Computed values

We ran optB88-vdW on a Pd atom occupying an As lattice site in Cu3AsSe4 (I-42m) (substitution level 1/4) (remark: doubtful: it includes the strain energy of another functional's geometry) and found that its substitutional energy is 0.06 eV.
We ran PBEsol on a S atom occupying an O lattice site (site 1 of 2) in barium dioxide (Cmce) (substitution level 1/16) and found that its substitutional energy is 0.62 eV.